AlLaBr6 (space group Fm-3m); PBEsol+SOC; formation enthalpy: -1.53 eV atom⁻¹
PdNiMg2 (space group Fm-3m); DFT-PBEsol; density of states within about 0.2 eV of the Fermi energy: 0.520 states/eV per atom; mean magnitude of the group velocity on the Fermi surface: 5.777 10⁵ m/s